Formula	System	Functional	Remark	Result
gaseous RuH	name: ruthenium monohydride	ωB97M-V//ωB97X-D3(BJ)	spin-contaminated	weight of Ru-centered 5s orbitals in the relaxed anion's excess-electron orbital 76 %; weight of Ru-centered 4d orbitals in the relaxed anion's excess-electron orbital 14 %; fraction of the excess-electron orbital not spanned by the occupied free-atom shells at the anion equilibrium geometry 8 %; root-mean-square radius of the excess electron's orbital at the optimized anion geometry 2.6 Å
bare RuAl (110) substrate	surface Ru atom (bonded to H, 6 Al and 4 Ru; level with the adsorbate-free surface's top heavy atom; one of 4 alike) beside reacted Si2H6 (split into 2 × SiH (on Ru) and 4 × H (on Ru)), surface coverage 1.00 nm⁻²	PBEsol ΔSCF on r2SCAN+rVV10 geometries	its lab check passed, but had no case like this; its calibration, in a metal, may not carry over; other products may be lower	binding energy E_b of the ruthenium 3d5/2 level with respect to the Fermi energy after calibration to one experimental line 278.64 eV
Σ3 (112)[1-10] symmetric tilt CSL boundary in CsCl-type RhAl with Al substituted by Cl	solute coverage of one atom per 0.87 nm²	RPBE	not checked against measurements	change in Griffith work of interfacial separation per solute atom (Rice-Wang, negative if embrittling), solute at the energetically preferred site on either fracture surface -3.86 eV
glassy InGaZnO4	O atom (neighbours Ga at 1.85 Å (which has 4 O), Zn at 2.05 Å (4 O), In at 2.20 Å (5 O), Zn at 2.26 Å (4 O); 2.93 Å from the defect) at an O vacancy holding one H (charge +1; as H on metal; the missing O was bonded to 2 Ga and 1 Zn; nearest metals Ga at 1.9 Å, Zn at 2.4 Å, Ga at 2.9 Å, Ga at 3.0 Å and In at 3.5 Å)	r2SCAN	not checked against measurements; a learned potential made the glass; without the cell's charged background, about 0.2 eV higher per unit of positive charge; with the core hole its sign may differ	O 1s binding energy shift in the initial-state approximation, relative to the O mean in the pristine film 0.62 eV; O 1s BE shift (initial state only, same atom, defective minus pristine) 0.50 eV